Calculated properties

[optB88-vdW] PdNiGeSi, (100) slab, ca. 8 Å thick, in the ordered crystal's own setting, outermost Ge sites occupied by Ta: work function = 4.50 eV
[r2SCAN meta-GGA] NiAs-type CrSb [P63/mmc], (11-20) surface, 8.0 Å film: work function = 4.80 eV
[DFT (PBE)] AgCuZn₃ [P3m1, #156], (112̄0) surface plane, 4.2 Å thick: work function = 4.01 eV
[DFT (PBEsol)] tetragonal rutile VO₂, (100) surface plane, 11.3 Å thick: work function = 5.74 eV; vs measured: VO2 (P21/c): work function = 4.81 eV
[AM05] NbMo [Cmmm, #65], (010) surface plane, 6.9 Å thick: work function = 4.19 eV
[DFT (PBE)] ScN, (001) slab, approx. thickness 14 Å, Ti instead of the outermost Sc: work function = 3.09 eV
[DFT (PBEsol)] Hf₂Au, (001) slab, approx. thickness 12 Å, Zr instead of the outermost Hf: work function = 4.06 eV
[DFT (PBE)] AgCu₂Sn [Ama2, #40], (100) surface plane, 4.4 Å thick: work function = 4.29 eV
[PW91] CdIn [P4/nmm, #129], (110) surface plane, 4.5 Å thick: work function = 3.86 eV
[r2SCAN meta-GGA] CoPt2Cu [Pmmm], (110) surface, 6.5 Å film: work function = 5.11 eV
[r2SCAN meta-GGA] YTh₃ [Pm3̄m, #221], (111) surface plane, 11.5 Å thick: work function = 3.62 eV
[r2SCAN meta-GGA] InGaN₂ [R3̄m, #166], (010) surface plane, 6.4 Å thick: work function = 4.76 eV